Computed values

F-43m phase of ZnSe with In-for-Zn substitution at 6.25% of the Zn positions (doping level 1.4×10²¹ cm⁻³), regularly spaced neutral dopants, constrained to the pristine r2SCAN cell, no SO coupling | TASK on r2SCAN geometries (remark: not checked against measurements; its carriers are neither clearly free nor bound) | mean energy of the minority-spin In s level in the conduction band (above the valence band edge): 3.29 eV | bottom of the minority-spin In s level in the conduction band (above the valence band edge): 3.02 eV | top of the minority-spin In s level in the conduction band (above the valence band edge): 3.37 eV | filling of the minority-spin In s level in the conduction band: 0.0 % | share on In of the minority-spin In s level in the conduction band: 43 %